- 3-hexyne adsorbed on bare W(110), adsorbed as the whole molecule, 0.88 per square nanometre: rev-vdW-DF2 shortest bond from adsorbate C to surface W 2.15 Å